[rigid-ion Morse (force field)] MgMnO2 [P3m1, No. 156]: incompressibility = 103 GPa